DFT results

AlLa2LuO6 [No. 6] by GGA-PBE => d_min(La–first shell) 2.341 Å, distance from lanthanum to the furthest atom in its first coordination sphere 2.573 Å
Bi4LaPt4Y3 [No. 8] by GGA-PBEsol => d_min(La–first shell) 2.943 Å, distance from lanthanum to the furthest atom in its first coordination sphere 2.962 Å
Ag2LaNaZn2 [No. 8] by GGA-PBEsol => d_min(La–first shell) 3.082 Å, distance from lanthanum to the furthest atom in its first coordination sphere 3.774 Å
LaP5 [No. 11] by GGA-PBEsol (remark: doubtful: this method may have relaxed the cell to another structure than the given one) => d_min(La–first shell) 2.880 Å, distance from lanthanum to the furthest atom in its first coordination sphere 3.261 Å